Simulation summary

beta-gallium oxide, Mn_Ga, charge +1, spin 3/2, on the Ga site with 6 O at a mean 2.00 Å, about Cs symmetry, nucleus: Ga with 6 O at 1.92 to 2.13 Å, 3.1 Å from the atom with the most spin, mean of 2 alike by HSE06 → CQ(⁶⁹Ga) 10.8 MHz, asymmetry parameter of the electric-field-gradient (EFG) tensor 0.70, integrated spin magnetization in the atom's Voronoi volume 0.003 electrons, PAW-sphere s spin population of the atom 0.002 electrons, PAW-sphere p spin population of the atom 0.002 electrons
C2/m β-Ga₂O₃ with 2.5% Ti substitution on the Ga sublattice (9.5×10²⁰ dopants/cm³), charge-neutral periodic doping, site bonded to 6 oxygen atoms, cell fixed to the undoped r2SCAN lattice, no spin-orbit interaction by r²SCAN (remark: not checked against measurements; dopant states pin the Fermi level, so the carrier count is an estimate) → Ti character of the CBM 0.9 %, difference in conduction band edge energy between spin channels (minority minus majority) 0.008 eV
interstitial O near a-SiO₂ on a-InGaZnO₄, model 2, 1.1 Å into the amorphous InGaZnO4 from interface 2, bonded to 2 In + 1 Zn at charge +2, bonded to 2 In + 1 Zn at charge -2, Fermi level at the VBM of amorphous InGaZnO4, against O2 molecules by HISS (remark: one site in one model; not converged with the cell's size; not checked against measurements) → defect formation energy in charge state -1 3.23 eV, defect formation energy in charge state -2 5.27 eV
splitting of a free PtBr(CO) molecule into neutral Pt(CO) and Br fragments by B2GP-PLYP-D3(BJ)//ωB97X-D3(BJ) (remark: not checked against measurements) → 0 K bond dissociation energy 2.51 eV